Computed values

- gas-phase reaction Pt(CH2CHCH2)2 → Pt + CH2CHCH2CH2CHCH2: transition-state theory on ωB97M(2)//PBE0-D3(BJ) with Lindemann falloff (remark: the same calculation in ωB97M-V missed its lab check on main-group rates; the saddle lies below the separated products; spin-orbit coupling is treated only roughly; a ground state's spin is unsure; the products need a change of spin) log₁₀ kub (s⁻¹), upper bound at T = 300 °C and p(N2) = 100 Pa -16.8
- the gas-phase reaction TaH3Cp2 → TaH3Cp + Cp: a collision-limit estimate on PBE0-D3(BJ) with Lindemann falloff (remark: not checked against measurements) log₁₀ kub (s⁻¹), upper bound at T = 300 °C and p(N2) = 100 Pa -20.0
- gas-phase reaction Al(N(CH3)2)F2 → Al(CH3N)F2 + CH3: a collision-limit estimate on CCSD(T)//PBE0-D3(BJ) with Lindemann falloff (remark: not checked against measurements) log₁₀ kub (s⁻¹), upper bound at T = 300 °C and p(N2) = 100 Pa -14.2
- gas-phase reaction ZrF4 → ZrF3 + F: a collision-limit estimate on r²SCAN-D4//PBE0-D3(BJ) with Lindemann falloff (remark: not checked against measurements) log₁₀ kub (s⁻¹), upper bound at T = 300 °C and p(N2) = 100 Pa -41.8
- gas-phase reaction Pt(CH3)2(cod) → Pt(cyclo[CH2CH2CHCHCH2CHCHCH])(CH3) + CH4, cod: 1,5-cyclooctadiene: transition-state theory on ωB97M(2)//PBE0-D3(BJ) with Lindemann falloff (remark: the same calculation in ωB97M-V missed its lab check on main-group rates; a bond opens before this saddle, over an unknown barrier) log₁₀ kub (s⁻¹), upper bound at T = 300 °C and p(N2) = 100 Pa -7.4
- gas-phase reaction CH3CH2NHCH3 → CH3NHCH2 + CH3: a collision-limit estimate on ωB97M-V//PBE0-D3(BJ) with Lindemann falloff (remark: not checked against measurements) log₁₀ kub (s⁻¹), upper bound at T = 300 °C and p(N2) = 100 Pa -12.0
- gas-phase reaction Ru(PhEt)(chd) → Ru(PhEt) + chd, PhEt: ethylbenzene, chd: 1,3-cyclohexadiene: a collision-limit estimate on ωB97M-V//PBE0-D3(BJ) with Lindemann falloff (remark: not checked against measurements; unsure, as CCSD(T) disagrees; the products need a change of spin) log₁₀ kub (s⁻¹), upper bound at T = 300 °C and p(N2) = 100 Pa -9.6
- gas-phase reaction Co(CH2CHCH2)(CO)3 → Co(CH2CHCH2)(CO)2 + CO: a collision-limit estimate on ωB97M(2)//PBE0-D3(BJ) with Lindemann falloff (remark: not checked against measurements) log₁₀ kub (s⁻¹), upper bound at T = 300 °C and p(N2) = 100 Pa 3.6
- the gas-phase reaction CH3CH(CH3)NCCHNC(CH3)CH3 → CH3C(CH3)NCH + CH3CH(CH3)NC: a collision-limit estimate on PBE0-D3(BJ) with Lindemann falloff (remark: not checked against measurements) log₁₀ kub (s⁻¹), upper bound at T = 300 °C and p(N2) = 100 Pa 0.8
- gas-phase reaction Ru(CH2CHCH2)2(cod) → Ru(CH2CHCH2)2 + cod, cod: 1,5-cyclooctadiene: a collision-limit estimate on CCSD(T)//PBE0-D3(BJ) with Lindemann falloff (remark: not checked against measurements; a ground state's spin is unsure) log₁₀ kub (s⁻¹), upper bound at T = 300 °C and p(N2) = 100 Pa -1.8
- gas-phase reaction CHCF → CCF + H: a collision-limit estimate on ωB97M-V//PBE0-D3(BJ) with Lindemann falloff (remark: not checked against measurements) log₁₀ kub (s⁻¹), upper bound at T = 300 °C and p(N2) = 100 Pa -36.7
- gas-phase reaction Al(C2H5)2(CH3) → Al(C2H5)2 + CH3: a collision-limit estimate on CCSD(T)//PBE0-D3(BJ) with Lindemann falloff (remark: not checked against measurements) log₁₀ kub (s⁻¹), upper bound at T = 300 °C and p(N2) = 100 Pa -13.6